DFT results

Crystal; Symmetry; Case; Functional; Result
Heusler TiRu2Sn; Fm-3m; -; LDA; density of states within about 0.2 eV of the Fermi level 0.110 states/eV per atom
Hg1 Mg1 Se3 Zn1; Pmm2; -; PBEsol; "lowest optical phonon at the zone centre (negative if imaginary) 22.90 cm⁻¹; mean lattice thermal conductivity at 300 K 1.870 W/(m K); mean lattice thermal conductivity at 300 K with a single isotope of each element 1.905 W/(m K)"
orthorhombic ZnSiN2; -; under biaxial strain of -1% in the (001) plane; HISS; calculated smallest direct gap 6.156 eV
SrGaP; P3m1; -; r2SCAN; lowest optical phonon at the zone centre (negative if imaginary) 124.6 cm⁻¹
Ag5 Cu1; Pmmm; -; EAM (force field); volume 16.4 Å³ per atom
Al3 As1 P2; I-4m2; at 2 GPa; r2SCAN; "mean lattice thermal conductivity at 300 K 57.00 W/(m K); lattice thermal conductivity across the c axis at 300 K 64.50 W/(m K); mean lattice thermal conductivity at 300 K with a single isotope of each element 57.00 W/(m K)"
Mg2 Sc1 Sn1; P4/mmm; under biaxial strain of -1.2% in the (001) plane; vdW-DF-cx; volume 21.0 Å³ per atom
cubic CsO4Cl; F-43m; -; RS-DDH; calculated smallest direct gap 10.03 eV